Simulation summary

O vacancy near the interface of orthorhombic Hf$_{0.5}$Zr$_{0.5}$O$_{2}$(100) on amorphous SiO$_{2}$, 1.8 Å into the orthorhombic Hf0.5Zr0.5O2 from interface 2
functional: HSE06
remark: one site in one model; a metastable level; this method missed its lab check
(0/-1) charge transition level above the VBM of orthorhombic Hf$_{0.5}$Zr$_{0.5}$O$_{2}$: 5.01 eV
(-1/-2) charge transition level above the VBM of orthorhombic Hf$_{0.5}$Zr$_{0.5}$O$_{2}$: 4.91 eV

*HCOOH → *HCOO + *H on CH$_{2}$CHCH$_{2}$*-precovered Ru(0001), 2.9 CH$_{2}$CHCH$_{2}$* nm⁻², 1.02 nm² cell
functional: RPBE//rev-vdW-DF2
forward activation barrier from the adsorbed reactant: 0.14 eV
E$_{TS}$ − E(separately adsorbed products): 1.10 eV
coverage-induced shift of the transition-state energy from its clean-surface value, both relative to the gas phase: -0.02 eV

cubic rhodium silicide [P2$_{1}$3], B20 structure, in shear on (001) along [110], other stresses relaxed
functional: r2SCAN
shear stress (true) at 1.4% applied shear strain: 1.44 GPa
shear stress (true) at 3.5% applied shear strain: 3.57 GPa
shear stress (true) at 7% applied shear strain: 6.99 GPa
shear stress (true) at 10.5% applied shear strain: 10.1 GPa
shear stress (true) at 14% applied shear strain: 12.7 GPa
shear stress (true) at 17.5% applied shear strain: 14.8 GPa

vacuum-separated Hf$_{0.5}$Zr$_{0.5}$O$_{2}$ (101) slab containing 8 cation planes and constructed from the non-centrosymmetric orthorhombic structure (space group Pca2_1), polar axis c, Hf and Zr in alternate planes, 1×2 cell, with 3 × (OH⁻ added on the positive face and H⁺ added on the negative face) per 74 Å² cell
functional: one-shot HSE06 on r2SCAN+rVV10 orbitals and geometries
remark: not checked against measurements; the bare film is only metastable; sensitive to the arrangement of H
ionisation potential shift relative to the clean slab (measured from the bulk valence band maximum, averaged over the two faces): -0.66 eV

amorphous InGaO_x (In/Ga = 1/5), Ga atom (bonded to 4 O; 2.89 Å from the defect) at interstitial H (charge -1; as a hydroxyl; nearest metals Ga at 2.5 Å, Ga at 2.5 Å, Ga at 2.6 Å, Ga at 2.6 Å and Ga at 2.9 Å)
functional: r2SCAN
remark: such values missed their lab check; a learned potential made the glass; metals trap two of the electrons, and in HSE06 such forms are almost never as stable as charge +1; includes a lasting rearrangement of the glass
⁷¹Ga quadrupolar coupling constant C_Q: -28.1 MHz
electric field gradient asymmetry parameter: 0.51

interstitial H in amorphous SnO2, charge -1, as a hydroxyl whose O is bonded to Sn at 2.12 Å, Sn at 2.13 Å, with the next O 2.11 Å from H
functional: r2SCAN
remark: a learned potential made the glass; this method's wavenumbers just missed their lab check
harmonic O-H stretching frequency: 3626 cm-1
R_O-H: 0.971 angstrom
QTAIM charge of H: 0.58 e

gas-phase Ir(acac)(cod) + CH$_{3}$CH$_{2}$I oxidative addition yielding Ir(C$_{2}$H$_{5}$)(acac)(cod)I, acac: acetylacetonate, cod: 1,5-cyclooctadiene
functional: transition-state theory with Eckart tunneling on PW6B95-D3(BJ)//ωB97X-D3(BJ)
remark: the same calculation in ωB97M-V missed its lab check on rates; may be far slower at low pressure; backside and radical paths weren't searched
log10 k at 100 °C (high-pressure limit, k in cm³ molecule⁻¹ s⁻¹): -32.8
log10 k at 200 °C (high-pressure limit, k in cm³ molecule⁻¹ s⁻¹): -29.1
log10 k at 300 °C (high-pressure limit, k in cm³ molecule⁻¹ s⁻¹): -26.8
log10 k at 400 °C (high-pressure limit, k in cm³ molecule⁻¹ s⁻¹): -25.1

layered hexagonal (held flat) ZnO with Cd on 25% of the cation sites, clamped to the wurtzite phase's (0001) plane at -3% biaxial strain, one quasi-random Zn36Cd12O48 cell
functional: r2SCAN+rVV10
effective coordination number of Zn: 3.4
average bond distance of Zn to its bonded neighbors: 1.896 angstrom
effective coordination number of Cd: 4.2
average bond distance of Cd to its bonded neighbors: 2.180 angstrom
effective coordination number of O: 3.2
average bond distance of O to its bonded neighbors: 1.936 angstrom

(111)-oriented polar orthorhombic Hf$_{0.5}$Zr$_{0.5}$O$_{2}$ (space group Pca2_1) between short-circuited (0001)-oriented ruthenium electrodes, 6 cation planes thick, ordered alloy, hcp Ru strained to fit the film, abrupt single-domain model, polarization counted from cubic fluorite, with W in place of the metal of the electrode's first plane at its top interface, at the top electrode
functional: r2SCAN+rVV10
remark: this method missed its lab check; includes any change in the interface's bonding
Δφ$_{Bn}$ on switching P from pointing toward the electrode to pointing away from it: 0.31 eV
effective electrode screening length (λ$_{eff}$): 0.043 angstrom

the gas-phase ligand exchange Cu(iPr-amd) + SiH(CH3)3 → CuH + Si(CH3)3(N(C(CH3)(NCH(CH3)2))(CH(CH3)2)), iPr-amd: N,N'-diisopropylacetamidinate
functional: ωB97M-V//ωB97X-D3(BJ)
Eckart κ(T) for the highest transition state at T = 100 °C: 1
Eckart κ(T) for the highest transition state at T = 200 °C: 1
Eckart κ(T) for the highest transition state at T = 300 °C: 1
Eckart κ(T) for the highest transition state at T = 400 °C: 1

SiO$_{2}$(101) (α-cristobalite, 4.9 single silanols/nm²), band of the bend of OH bonded to Si (mixed with the Si-O stretch of OH bonded to Si; motion of the slab's own bonds; the lower in wavenumber of 2 such; one mode per cell) at the reacting site before the step O-SiMe3* + ZrCl4 → O-ZrCl3* + SiMe3Cl (earlier: SiMe3(NMe2) binds at O-H and loses NMe2 as HNMe2), 1.6 nm² cell
functional: rev-vdW-DF2
remark: not checked against measurements
out-of-plane IR intensity per cell: 0.5 km/mol

polar Pca2₁ phase of Hf$_{0.5}$Zr$_{0.5}$O$_{2}$ with 6.25 cat.% Y and 6.25 cat.% Ta, (001) film at -2% biaxial strain, one quasi-random Hf14Zr14Y2Ta2O64 cell, uniform polarization reversal with the polar and spacer layers swapping roles
functional: PBEsol
remark: the same calculation in r2SCAN+rVV10 missed its lab check; real films switch at far lower fields
theoretical intrinsic coercivity from the steepest slope of the polarization-reversal path, forward: 13.5 MV/cm
E$_{c}$,int from the path's maximum slope, backward direction: 13.6 MV/cm